Calculated properties

hexagonal La$_{2}$O$_{3}$, yttrium on the lanthanum site (Y$_{\mathrm{La}}$), charge +1, spin 1/2, about C1 symmetry, nucleus: La with 7 O at 2.33 to 2.80 Å, 2.8 Å from the atom with the most spin | r2SCAN on HSE06 geometries | spin-up minus spin-down electron count in the atom's Voronoi cell -0.006 electrons
diamond cubic Si (Fd-3m, cubic), substitutional selenium next to substitutional tin (Se$_{\mathrm{Si}}$–Sn$_{\mathrm{Si}}$), charge +1, spin 1/2, about C3v symmetry, nucleus: Se with 3 Si at 2.51 Å and 1 Sn at 2.71 Å, part of the defect, 2.51 Å from the atom with the most spin | HSE (remark: probably depends on the cell's size) | spin-up minus spin-down electron count in the atom's Voronoi cell 0.030 electrons | l = 0 projected spin population in the atom's PAW sphere 0.048 electrons | spin-up minus spin-down p occupation in the atom's PAW sphere -0.025 electrons | atomic d spin population ρ$_{d}$ (PAW sphere) 0.001 electrons
diamond-cubic Ge (Fd-3m, cubic), single vacancy next to an interstitial hydrogen atom (V$_{\mathrm{Ge}}$–H$_{\mathrm{i}}$), at the measured lattice, charge 0, spin 1/2, about Cs symmetry, nucleus: H with 1 Ge at 1.54 Å, part of the defect, 2.75 Å from the atom with the most spin | DD-PBE0 on HSE06 geometries (remark: probably depends on the cell's size; sensitive to the k-mesh) | spin-up minus spin-down electron count in the atom's Voronoi cell 0.027 electrons
wurtzite GaN (P6$_{3}$mc, hexagonal), iron on the gallium site next to interstitial nitrogen (Fe$_{\mathrm{Ga}}$–N$_{\mathrm{i}}$), charge +1, spin 5/2, about C1 symmetry, nucleus: N with 1 N at 1.25 Å, 1 Fe at 1.90 Å and 1 Ga at 1.91 Å, part of the defect, 1.9 Å from the atom with the most spin | r2SCAN on HSE06 geometries (remark: a state with opposed spins is lower; not HSE06's ground state) | spin-up minus spin-down electron count in the atom's Voronoi cell 0.471 electrons
HfO2 (Pca21), Zr on Hf's site next to a vacancy of O, charge -1, spin 1/2, on the O site with 4 Hf at a mean 2.18 Å, about C1 symmetry, nucleus: Hf with 7 O at 2.04 to 2.22 Å, 3.93 Å from the atom with the most spin | PBEsol on HSE06 geometries (remark: the electron may be partly the host's own) | spin-up minus spin-down electron count in the atom's Voronoi cell 0.005 electrons
4H-SiC (P63mc), Mg on Si's site next to Ti on Si's site, 4H polytype, charge 0, spin 1, on the quasi-cubic site of Si and the quasi-cubic site of Si, about C1 symmetry, nucleus: Si with 4 C at 1.86 to 1.88 Å, 1.86 Å from the atom with the most spin | DD-PBE0 on HSE06 geometries (remark: the ground state is unsure) | spin-up minus spin-down electron count in the atom's Voronoi cell 0.004 electrons
HfZrO4 (Pc), Al on Hf's site next to La on Hf's site, polar orthorhombic phase, Hf and Zr in alternate (001) planes, charge -1, spin 1/2, about C1 symmetry, nucleus: Hf with 7 O at 2.08 to 2.20 Å, 3.55 Å from the atom with the most spin | r2SCAN on HSE06 geometries (remark: this charge is never the stable one) | spin-up minus spin-down electron count in the atom's Voronoi cell -0.002 electrons
monoclinic ZrO$_{2}$, selenium on the oxygen site (Se$_{\mathrm{O}}$), charge +1, spin 1/2, on the O site with 3 Zr at a mean 2.09 Å, about C1 symmetry, nucleus: Se with 2 O at 2.42 to 2.58 Å and 4 Zr at 2.52 to 2.95 Å, part of the defect and with the most spin | r2SCAN on HSE06 geometries (remark: this charge is never the stable one) | spin-up minus spin-down electron count in the atom's Voronoi cell 0.513 electrons
alpha-quartz SiO2 (P3221), Hf on Si's site next to N on O's site, charge +1, spin 1, about C1 symmetry, nucleus: Si with 3 O at 1.59 to 1.60 Å and 1 N at 1.81 Å, 1.81 Å from the atom with the most spin | r2SCAN on HSE06 geometries | spin-up minus spin-down electron count in the atom's Voronoi cell 0.003 electrons
zinc-blende GaAs (F-43m, cubic), gallium-on-arsenic antisite next to silicon on the arsenic site (Ga$_{\mathrm{As}}$–Si$_{\mathrm{As}}$), charge +1, spin 1, about Cs symmetry, nucleus: Ga with 3 Ga at 2.55 to 2.59 Å, part of the defect and with the most spin | DD-PBE0 on HSE06 geometries (remark: the ground state is unsure) | spin-up minus spin-down electron count in the atom's Voronoi cell 0.467 electrons
zinc-blende GaP, germanium on the phosphorus site (Ge$_{\mathrm{P}}$), charge 0, spin 1/2, about C1 symmetry, nucleus: Ge with 4 Ga at 2.38 to 2.52 Å, part of the defect and with the most spin | r2SCAN on HSE06 geometries (remark: sensitive to the k-mesh) | spin-up minus spin-down electron count in the atom's Voronoi cell 0.215 electrons
cubic Y$_{2}$O$_{3}$, zirconium on the yttrium site next to zirconium on the yttrium site (Zr$_{\mathrm{Y}}$–Zr$_{\mathrm{Y}}$), charge -1, spin 1/2, on the Y site with 6 O at a mean 2.28 Å and the Y site with 6 O at a mean 2.28 Å, about C1 symmetry, nucleus: Zr with 6 O at 2.16 to 2.26 Å, part of the defect and with the most spin | r2SCAN on HSE06 geometries | spin-up minus spin-down electron count in the atom's Voronoi cell 0.439 electrons
beta-Si$_{3}$N$_{4}$, carbon on the silicon site next to hafnium on the silicon site (C$_{\mathrm{Si}}$–Hf$_{\mathrm{Si}}$), charge +1, spin 1/2, about C1 symmetry, nucleus: Hf with 5 N at 1.99 to 2.78 Å, part of the defect, 3.22 Å from the atom with the most spin | HSE | spin-up minus spin-down electron count in the atom's Voronoi cell -0.005 electrons | atomic d spin population ρ$_{d}$ (PAW sphere) -0.003 electrons
2H-AlN, yttrium on the aluminum site next to zirconium on the aluminum site (Y$_{\mathrm{Al}}$–Zr$_{\mathrm{Al}}$), charge -1, spin 1, about Cs symmetry, nucleus: Y with 5 N at 2.18 to 2.87 Å, part of the defect, 2.89 Å from the atom with the most spin | r2SCAN on HSE06 geometries (remark: sensitive to the k-mesh) | spin-up minus spin-down electron count in the atom's Voronoi cell 0.338 electrons
zinc-blende SiGe, manganese on the silicon site (Mn$_{\mathrm{Si}}$), an ordered alloy, charge 0, spin 3/2, about C3v symmetry, nucleus: Ge with 4 Si at 2.40 to 2.41 Å, 6.05 Å from the atom with the most spin, mean of 6 alike | PBEsol on HSE06 geometries (remark: may be spin-contaminated; sensitive to the k-mesh) | spin-up minus spin-down electron count in the atom's Voronoi cell -0.015 electrons
cassiterite (SnO$_{2}$), cobalt on the tin site (Co$_{\mathrm{Sn}}$), charge 0, spin 1/2, about D2h symmetry, nucleus: Co with 6 O at 1.91 to 1.93 Å, part of the defect and with the most spin | r2SCAN on HSE06 geometries | spin-up minus spin-down electron count in the atom's Voronoi cell 0.900 electrons
HfSiO4 (I41/amd), F on O's site next to Ti on Hf's site, charge -1, spin 1, about Cs symmetry, nucleus: Ti with 7 O at 2.11 to 2.36 Å, part of the defect and with the most spin | HSE | spin-up minus spin-down electron count in the atom's Voronoi cell 1.735 electrons | l = 0 projected spin population in the atom's PAW sphere 0.008 electrons | spin-up minus spin-down p occupation in the atom's PAW sphere 0.009 electrons | atomic d spin population ρ$_{d}$ (PAW sphere) 1.655 electrons